compound; space group; system; theory; mean transverse normal strain [%]
Co3Ge2; P-6m2; uniaxial [0001] strain of -0.75%; DFT-PBEsol; 0.162
InAlAsSb; P3m1; +0.5% uniaxial strain along [11-20]; DFT-PBEsol; -0.133
SnZrTi2O8; I-4; uniaxial [001] strain of -2.4%; DFT-PBEsol; 0.506
spinel NbZnLiO4; -; uniaxial [001] strain of +1.6%; DFT-PBEsol; -0.560
Ru2Ba3O7; I4/mmm; uniaxial [001] strain of -1%; DFT-PBEsol; 0.604
SnSSe; R3m; uniaxial [1-100] strain of -0.8%; DFT-PBEsol; 0.185
LiMg6GaO8; P4/mmm; -1% uniaxial strain along [110]; DFT-PBE; 0.183
GaNi3Mg2; R-3m; uniaxial [1-100] strain of +3%; DFT-PBEsol; -0.675
Co6HfGe6; P6/mmm; uniaxial [1-100] strain of -2.4%; DFT-PBE; 0.554
MnLa2Ba2O6; I4/mmm; uniaxial [110] strain of -1.5%; DFT-PBEsol; 0.555
Ni3Co3FeMn; P4mm; uniaxial [110] strain of +2%; DFT-PBEsol; -0.509
Al8P2As3Sb3; P3m1; uniaxial [0001] strain of -1.2%; DFT-r2SCAN; 0.238